At the MACE-MPA-0 (machine-learned potential) level, potassium tin niobium oxide (K2SnNbO6) (Fm-3m) shows a shear modulus (Hill average) of 71.71 GPa, a Young's modulus (Hill average) of 179.8 GPa, an elastic constant C11 of 245.5 GPa, an elastic constant C12 of 59.65 GPa, an elastic constant C44 of 60.23 GPa and a Poisson's ratio (Hill average) of 0.254.
At the PET-OMAD-S+D3(BJ) (machine-learned potential) level, YTeI (Pmmn) shows a shear modulus (Hill average) of 16.37 GPa, a Young's modulus (Hill average) of 41.14 GPa and a Poisson's ratio (Hill average) of 0.257.